First-principles data

amorphous phase of In-Ga-Zn-O with 3:1:2 cation stoichiometry, Zn atom (bonded to 5 O; 2.27 Å from the defect) at interstitial H (charge -1; as a hydroxyl; nearest metals Zn at 2.3 Å, In at 2.4 Å, In at 2.7 Å, In at 2.8 Å and In at 3.0 Å) by LAK on r2SCAN geometries (remark: such values missed their lab check; a learned potential made the glass; metals trap two of the electrons, and in HSE06 such forms are almost never as stable as charge +1; includes a lasting rearrangement of the glass) -> electric quadrupole interaction constant C_Q(⁶⁷Zn) 16.2 MHz
3C-SiC [F-43m], Be on Si's site, in its lowest form at each charge by HSE (remark: not checked against measurements) -> relaxation volume in charge state -1 with the Fermi level at the valence band maximum 0.1 Å3, Ω_rel for q = -1 with E_F at the conduction-band minimum 0.5 Å3, formation energy shift per percent of tensile biaxial (001) strain, q = -1, at E_F = E_V -2 meV/%, lowest slope of formation energy vs. tensile strain among defect orientations, uniaxial stress along [110], charge -1, Fermi level at the valence band maximum -6 meV/%, upper limit over orientations of the formation energy vs. tensile strain slope, uniaxial stress along [110], charge -1, Fermi energy at the valence band edge 4 meV/%
β-Si3N4 [P63/m], Se on N's site, charge -3, on the N site with 3 Si at 1.73 to 1.74 Å by r²SCAN -> partial charge q from Bader analysis of one N atom 3.3 Å away from the defect center, the higher in signed value of 2 types there -2.27 e, mean QTAIM charge q(N) of 2 atoms 3.5 Å from the centre of the defect -2.29 e, mean QTAIM charge q(N) of 2 atoms 3.6 Å from the centre of the defect -2.31 e, Si Bader charge (one atom, 3.9 Å from the defect center) 3.05 e, N Bader charge (one atom, 4.1 Å from the defect center) -2.32 e
the second transition state in the aqueous cleavage of the Ge-Ge bond of GeH(GeH3)(SiH3)-GeH3 (a cluster model of SiGe) by OH⁻, 3 further explicit waters, etchant at 1 mol/L, direct path with no adduct; at this point: H transfer by ωB97M-V/SMD//B3LYP-D4 -> IAO atomic charge at the Ge centre 0.51 e, IAO partial charge of the leaving germanium atom -0.04 e